DFT results

bare a-Al2O3, Hf atom (in Cl3Hf; bonded to 3 Cl, and to 2 O of the surface) of reacted HfCl4 (split into Cl3Hf (on Al and O) and Cl (on Al)), surface coverage 0.90 nm⁻² by r2SCAN+rVV10 (remark: one small patch, and a learned potential made the glass; other products may be lower) → min. Hf-Cl bond distance 2.30 angstrom, longest Hf–Cl bond length 2.51 angstrom, d_min(Hf_ads–O_surf) 1.98 angstrom, length of the longest bond from hafnium to surface oxygen 2.12 angstrom, z − z(top heavy atom of the adsorbate-free surface) 1.4 angstrom
bare (111)-oriented aluminum surface, Hf atom (in Cl3Hf; bonded to 3 Cl, and to 3 Al of the surface) of the adsorbed product of the step HfCl4 → HfCl3* + Cl*, surface coverage 0.91 nm⁻² by r2SCAN+rVV10 (remark: the product may have lower forms) → min. Hf-Cl bond distance 2.33 angstrom, longest Hf–Cl bond length 2.34 angstrom, d_min(Hf_ads–Al_surf) 2.97 angstrom, length of the longest bond from hafnium to surface aluminum 3.02 angstrom, z − z(top heavy atom of the adsorbate-free surface) 2.5 angstrom